Calculated properties

compound, space group, case, measured, functional, remark, result
tetragonal La2CrO4, I4/mmm, -, -, PBE, doubtful, near-EF spin polarization -43.74 %
monoclinic HfGeSi2O8, Pm, -, -, PBEsol, -, incompressibility 254 GPa
Hf2ZrCAs, R3m, -, -, PET-MAD-S 1.6 (machine-learned potential), -, "elastic constant C44 58.53 GPa; VRH Poisson's ratio 0.281; longitudinal wave speed cL in a polycrystal 4.557 km s⁻¹; speed of sound (shear waves, polycrystal) 2.515 km s⁻¹; Debye temperature from elastic constants 319.6 K"
CdI2 (cadmium(II) iodide), -, "2D sheet, +2% biaxial strain in its plane", -, LDA, -, EA 4.08 eV
Mn5Sn3, P63/mcm, -, -, PET-OMat-S (machine-learned potential), -, enthalpy of formation 0.17 eV/atom
monoclinic HfWTa2Si4, Pm, -, -, PET-OMat-S (machine-learned potential), -, enthalpy of formation -0.42 eV/atom
tetragonal PbTiO3, P4mm, "+1.6% uniaxial strain along [001], other dimensions held", -, revPBE, -, strain-induced change in total energy 0.210 meV atom⁻¹; uniaxial stress (tension positive) 0.671 GPa
monoclinic SnGeS2, Cm, -, -, PBEsol, -, incompressibility 49 GPa
HfZrN2, P-3m1, -0.75% uniaxial strain along [11-20], -, r²SCAN, -, average volume per atom 11.7 Å³/atom
MnBr2 (manganese bromide), -, "2D sheet, on the lattice of MnCl2", -, PBE, -, average nearest-neighbor distance ⟨dNN⟩ 2.665 Å; out-of-plane distance between the outermost atoms 3.174 Å; average nearest-neighbor distance at the 3-coordinate Br site 2.665 Å
monoclinic Ga3AlN4, Cm, -, "Al0.25Ga0.75N (alloy): optical gap 4.2 eV (film, nanostructure, 10 K, approximate absorption edge, waveguide layer in GaN quantum dot heterostructure, photoluminescence excitation)", HSE06@PBE, -, calculated band gap 3.48 eV
rhombohedral GeSn4, R-3m, -1.2% uniaxial strain along [010], -, SevenNet-l3i5 (machine-learned potential), -, strain-induced change in total energy 0.391 meV atom⁻¹; uniaxial stress (tension positive) -0.313 GPa
trigonal Mo3ReS4Se4, P3m1, "+2% biaxial strain in the (0001) plane, other dimensions held", -, GFN1-xTB (tight binding), doubtful: it relaxed to a cell whose proportions differ from the given one's by over 8%, DOS near EF (about ±0.4 eV) 0.266 states/eV per atom; strain-induced change in total energy 7.341 meV atom⁻¹; mean in-plane stress (negative in compression) 3.184 GPa
orthorhombic Pb2BiNbO6, Amm2, -, -, MACE-MPA-0 (machine-learned potential), without LO-TO splitting, top zone-centre optical mode 755 1/cm
Na5PF2, P4/mmm, at 3 GPa, -, PBE+D4, doubtful, DOS near EF (about ±0.2 eV) 0.080 states/eV per atom
Ni3Al2, P4/mmm, "+2.25% biaxial strain in the (001) plane, other dimensions held", -, PBEsol, -, DOS near EF (about ±0.2 eV) 0.714 states/eV per atom; near-EF spin polarization -10.85 %; strain-induced change in total energy 13.23 meV atom⁻¹; mean in-plane stress (negative in compression) 7.723 GPa
HgSiO3, R32, -, -, SevenNet-l3i5 (machine-learned potential), -, incompressibility 168 GPa
Ag2ZnSnS4, I-42m, -0.75% biaxial strain in the (110) plane, -, PET-MAD-S 1.6 (machine-learned potential), -, average volume per atom 22.8 Å³/atom
cubic PbGe, F-43m, -, -, LDA, -, DOS near EF (about ±0.2 eV) 0.164 states/eV per atom; ⟨vF⟩ 8.418 10⁵ m/s
trigonal TlGaSeTe, P3m1, -, -, PBE+D3(BJ), -, density ρ 6.653 g/cm^3; average nearest-neighbor distance ⟨dNN⟩ 2.672 Å; a 4.111 Å; c-axis lattice parameter 16.40 Å; average nearest-neighbor distance at the 4-coordinate Tl site 2.817 Å
rhombohedral ScInO3, R-3, -, -, MACE-MPA-0 (machine-learned potential), -, average volume per atom 13.5 Å³/atom
trigonal Ta2Re2SeTe7, P3m1, at 3 GPa, -, rVV10, -, average volume per atom 25.2 Å³/atom
YCr4Fe8, I4/mmm, -, -, PBE, -, a 8.300 Å; c-axis lattice parameter 4.694 Å
hexagonal Hf9Nb, P-6m2, at 10 GPa, -, PBEsol, -, calculated band gap 0.00 eV